When a surface Mo atom (bonded to 10 Mo, and to B and Cl of the adsorbate; 0.1 Å above the adsorbate-free surface's top heavy atom; one of 2 alike) beside reacted BCl3 (split into BCl (on Mo) and 2 × Cl (on Mo)) on Mo(110) (clean surface) (0.89 nm⁻² coverage) is calculated with r²SCAN+rVV10 (remark: other products may be lower), the shortest bond length Mo-Mo is 2.67 Å, the longest bond length Mo-Mo is 3.24 Å, the bond length Mo-B (to the adsorbate) is 2.19 Å and the bond length Mo-Cl (to the adsorbate) is 2.56 Å.